TaNbCo4 (F-43m), neutral Co-on-Ta antisite, 24-atom cell / PBEsol / average outward movement of the atoms coordinating the defect site -0.046 Å / maximum atomic displacement in the host lattice 0.205 Å
Mg₂Si (Fm3̄m), Sb at the Mg position (SbMg), 1 in 32 / PBEsol / a-axis lattice constant 6.338 Å / average nearest-neighbor distance at the 4-coordinate dopant site 2.780 Å / lattice volume change on a per-atom basis 0.598 %
VW₂NbS₈ (Pmm2), neutral S vacancy (Vac_S) (site 4 of 4), 24-atom cell / PBE / D(E) averaged from about 0.4 eV below to about 0.4 eV above EF 0.232 states/eV per atom / largest atomic spin magnetic moment 0.000 μB
WTiSi₂ (P6̄m2) / rSCAN / D(E) averaged from about 0.4 eV below to about 0.4 eV above EF 0.474 states/eV per atom